DFT results

Crystal  Symmetry  System  Theory  Remark  Result
W3SiGe5  C2  -  SG4  without LO-TO splitting  maximum zone-center phonon frequency (no LO-TO splitting) 356 cm^-1
TiPd<sub>5</sub>P (titanium palladium phosphide)  P4/mmm, no. 123  -  r²SCAN  -  density of states N(E) averaged over approximately E<sub>F</sub> ± 0.2 eV 0.549 states/eV per atom
SrNiZnAl2  I4mm  on the lattice of SrPtZnAl2  GGA-PBEsol  -  calculated energy band gap 0.00 eV
Li<sub>4</sub>TeS<sub>3</sub>  P1, no. 1  -  GGA-PBEsol  -  E<sub>f</sub> -0.88 eV/atom
Y-Cu-Al compound YCu<sub>2</sub>Al<sub>3</sub>  P6/mmm, no. 191  -  GGA-PBEsol  -  E<sub>f</sub> -0.45 eV/atom
HfTiN (hafnium titanium nitride)  P3m1, no. 156  -  r²SCAN  -  atomic volume 14.0 Å³ per atom
ZrRu<sub>2</sub>Ge (zirconium ruthenium germanide)  P4/mmm, no. 123  -  GAM  -  bulk elastic modulus 197 GPa
In<sub>2</sub>ZrN<sub>2</sub> (indium zirconium nitride)  R-3m, no. 166  -  DFT-LDA  doubtful: the gap is so narrow that the bands may be inverted  hole conductivity effective mass (directional harmonic mean) 0.147 m₀